First-principles data

Task: estimate the r2SCAN result for a neutral tantalum-site vacancy in Al2TaTi5C4 (space group P-3m1) (48-atom cell, chemical potentials of the pure elements).
Answer: formation energy E_f 5.72 eV

Q: What does PET-MAD-S 1.6 (machine-learned potential) give for a neutral francium-site vacancy in Au4KFrP2 (space group I-4m2) (32-atom cell, chemical potentials of the pure elements)?
A: The formation energy E_f is 1.52 eV.

Q: What does LDA give for a neutral C interstitial in Ti2C (space group P-3m1) (27-atom cell, Ti-rich) (remark: doubtful: it includes the strain energy of another functional's geometry)?
A: The formation energy E_f is -0.08 eV.

Task: estimate the HSE06 result for a neutral tantalum-on-iron antisite in FeTa2B2 (space group P4/mbm) (30-atom cell, chemical potentials of the pure elements) (remark: doubtful: it includes the strain energy of another functional's geometry).
Answer: formation energy E_f 0.60 eV

Task: estimate the PBEsol result for neutral interstitial oxygen in La4Ca2As3N2 (space group I4/mmm) (33-atom cell, chemical potentials of the pure elements).
Answer: formation energy E_f -2.88 eV

Q: What does HSE06 give for a neutral gallium-on-phosphorus antisite (next to 2 Ga and 2 In) in GaIn4P2As3 (space group P1) (30-atom cell, chemical potentials of the pure elements) (remark: doubtful: it includes the strain energy of another functional's geometry)?
A: The formation energy E_f is 2.35 eV.

Task: estimate the PBEsol result for a neutral sulfur-site vacancy (site 3 of 4) in Pb5Mg2S4Se3 (space group R3m) (42-atom cell, chemical potentials of the pure elements) (remark: doubtful: it relaxed to a cell whose proportions differ from the given one's by over 8%).
Answer: formation energy E_f 1.98 eV

Q: What does BEEF-vdW give for a neutral arsenic self-interstitial in Ga7InP7As (space group Cm) (32-atom cell, chemical potentials of the pure elements) (remark: doubtful: it includes the strain energy of another functional's geometry)?
A: The formation energy E_f is 4.33 eV.

Q: What does r2SCAN give for a neutral yttrium-site vacancy (site 2 of 3) in Y5TeSe5 (space group P-1) (33-atom cell, chemical potentials of the pure elements)?
A: The formation energy E_f is 1.48 eV.

Task: estimate the HSE06 result for a neutral tellurium-on-tin antisite (next to 5 Se and 1 Te) in Sn3Ge3Se5Te (space group P1) (36-atom cell, chemical potentials of the pure elements) (remark: doubtful: it includes the strain energy of another functional's geometry).
Answer: formation energy E_f 1.71 eV

Task: estimate the PBEsol result for a neutral hafnium-on-scandium antisite in CuHfSc (space group I4mm) (27-atom cell, chemical potentials of the pure elements).
Answer: formation energy E_f -0.20 eV

Task: estimate the HSE06+D3(BJ) result for a neutral aluminum-site vacancy in ordered Ga0.75Al0.25Se (space group P63mc) (48-atom cell, chemical potentials of the pure elements) (remark: doubtful: it includes the strain energy of another functional's geometry).
Answer: formation energy E_f 3.76 eV